Simulation summary

* Sc2TiAlO6 (space group #123): PBE density 4.083 g/cm³, mean distance to the nearest neighbour 1.980 Å, lattice constant a 3.762 Å, lattice constant c 7.494 Å, mean distance from the Sc site to its 12 nearest neighbours 2.662 Å
* hafnium(IV) nitride (Hf3N4) (space group #220), (001) in-plane biaxial strain of +2.4%: PBEsol density 9.255 g/cm³, mean distance to the nearest neighbour 2.037 Å, shortest distance from N to its first shell of neighbours 2.036 Å, longest distance from N to its first shell of neighbours 2.062 Å, strain normal to the (001) plane -4.299 %; vs experimental value: unstrained Hf3N4 (cubic (c-Hf3N4), I-43d): density = 13.06 g/cm³
* Pd2GeSi (space group #123): PBEsol density 8.819 g/cm³, mean distance to the nearest neighbour 2.613 Å, lattice constant a 2.974 Å, lattice constant c 6.674 Å, mean distance from the Pd site to its 14 nearest neighbours 2.865 Å
* B2 NiMn, (001) in-plane biaxial strain of -1%: PBE density 7.589 g/cm³, mean distance to the nearest neighbour 2.528 Å, shortest distance from Mn to its first shell of neighbours 2.528 Å, longest distance from Mn to its first shell of neighbours 2.528 Å, strain normal to the (001) plane 1.835 %